Calculated properties

DFT (r2SCAN) predicts that the (001) surface of NiSbTe (space group No. 31) (outermost layer Sb, subsurface Ni) has a work function Φ of 4.50 eV.

DFT (r2SCAN) gives the (10-10) surface of Fe2Al (space group No. 164) (outermost layer a half layer of Al, subsurface Fe) a work function Φ of 4.64 eV.

DFT (r2SCAN) predicts that the (011) surface of Sr4Ti4O11 (space group Amm2) (ending in half a plane of O over half a plane of O and Sr2Ti2O2) has a work function Φ of 3.28 eV.

r²SCAN+rVV10 predicts that the (20-1) surface of Sn3Se4 (space group No. 12) (outermost layer Se, subsurface Sn) has a work function Φ of 4.87 eV.

DFT (r2SCAN) predicts that the (10-11) surface of Cu2MnTi3S8 (space group No. 166) (outermost layer a half layer of Ti, subsurface Cu) has a work function Φ of 4.46 eV.

DFT (r2SCAN) predicts that the (0001) surface of Sc5Bi3S (space group No. 193) (outermost layer Sc3Bi3, subsurface Sc2S) has a work function Φ of 3.64 eV.

DFT (r2SCAN) predicts that the (001) surface of Ba6O5F (space group No. 12) (outermost layer a half layer of Ba, subsurface 3 O) has a work function Φ of 2.53 eV.

DFT (r2SCAN) predicts that the (100) surface of Sc5As2Se (space group Pnma) (ending in 2 Sc over Se) has a work function Φ of 3.47 eV.

DFT (r2SCAN) predicts that the (130) surface of Zr3AlN (space group No. 63) (outermost layer Al, subsurface 3 Zr) has a work function Φ of 3.73 eV.

DFT (r2SCAN) predicts that the (001) surface of La3Ni2In3 (space group C2/m) (ending in half a plane of In over La) has a work function Φ of 2.99 eV.

DFT (r2SCAN) gives the (0001) surface of La5Sn3 (space group P63/mcm) (ending in La3Sn3 over 2 La) a work function Φ of 3.39 eV.

DFT (r2SCAN) gives the (11-4) surface of Sc3MgIn2 (space group No. 12) (outermost layer Sc3MgIn2, subsurface Sc3MgIn2) a work function Φ of 3.88 eV.

DFT (r2SCAN) predicts that the (10-11) surface of Ni3Cu (space group No. 187) (outermost layer Ni, subsurface Ni and Ni) has a work function Φ of 4.72 eV.

DFT (r2SCAN) predicts that the (110) surface of Sc2Fe3Si5 (space group No. 128) (outermost layer Fe, subsurface Si) has a work function Φ of 4.05 eV.

DFT (r2SCAN) gives the (102) surface of BaZnSbF (space group P4/nmm) (ending in ZnF over Sb) a work function Φ of 3.26 eV.

DFT (r2SCAN) predicts that the (10-10) surface of BaAu2 (space group No. 191) (outermost layer Au, subsurface Ba) has a work function Φ of 4.10 eV.

DFT (r2SCAN) predicts that the (100) surface of Sr21In8Pb7 (space group No. 225) (outermost layer 4 Sr, subsurface 4 Sr and 4 In) has a work function Φ of 2.59 eV.

DFT (r2SCAN) predicts that the (10-11) surface of pentaniobium trisilicide (space group No. 193) (outermost layer Si, subsurface Nb) has a work function Φ of 3.90 eV.

DFT (r2SCAN) predicts that the (10-11) surface of PdVS2 (space group No. 187) (outermost layer Pd, subsurface S) has a work function Φ of 5.36 eV.

DFT (r2SCAN) predicts that the (001) surface of MnAsS (space group No. 31) (outermost layer S, subsurface Mn) has a work function Φ of 5.02 eV.

DFT (r2SCAN) gives the (103) surface of Mn3Ge5 (space group P-4n2) (ending in half a plane of Ge over Ge, Ge and Mn3Ge) a work function Φ of 4.52 eV.

DFT (r2SCAN) predicts that the (10-10) surface of EuAg5 (space group No. 191) (outermost layer a half layer of Ag, subsurface 2 Ag) has a work function Φ of 4.18 eV.

DFT (r2SCAN) gives the (0001) surface of Mn3RhSe6 (space group No. 146) (outermost layer Mn, subsurface 3 Se and Rh) a work function Φ of 5.75 eV.

DFT (r2SCAN) gives the (100) surface of DyCu4Au (space group No. 216) (outermost layer a half layer of Cu, subsurface Dy) a work function Φ of 3.70 eV.

DFT (r2SCAN) predicts that the (210) surface of Sc2Rh5AlB2 (space group P4/mbm) (ending in Rh2B2 over Rh) has a work function Φ of 4.77 eV.

DFT (r2SCAN) predicts that the (110) surface of AuBe5-type ZrNi5 (space group No. 216) (outermost layer ZrNi3, subsurface 2 Ni) has a work function Φ of 4.04 eV.

DFT (r2SCAN) gives the (001) surface of CaPd2Ge2 (space group No. 139) (outermost layer a half layer of Ca, subsurface Ge) a work function Φ of 2.30 eV.

DFT (r2SCAN) gives the (101) surface of TiTaGe2Sb2 (space group P4mm) (ending in half a plane of Sb over Ge) a work function Φ of 4.64 eV.

DFT (r2SCAN) predicts that the (0001) surface of YScZn2Sn2 (space group No. 194) (outermost layer a half layer of Y, subsurface Sn) has a work function Φ of 2.19 eV.

DFT (r2SCAN) predicts that the (010) surface of Ag2AlF6 (space group No. 14) (outermost layer a half layer of F, subsurface F, F, Ag, Al, Ag, F, F, 2 F and F) has a work function Φ of 7.37 eV.

DFT (r2SCAN) predicts that the (111) surface of AuCu3-type ScGa3 (outermost layer ScGa3, subsurface ScGa3) has a work function Φ of 4.27 eV.

r²SCAN+rVV10 gives the (110) surface of La2InBi5 (space group Cmmm) (ending in 2 Bi over La) a work function Φ of 4.35 eV.